DFT results

Task: estimate the TM result for Cr₃V₃W₂ in C2 (remark: doubtful: it includes the strain energy of another functional's geometry).
Answer: energy relative to the composition-weighted average of V₃W and Cr₃W in their Immm forms -58.69 meV atom⁻¹

Task: estimate the RPA@r2SCAN result for CrV₂W in Imm2.
Answer: energy relative to the composition-weighted average of V₃W and Cr₃W in their Immm forms -27.58 meV atom⁻¹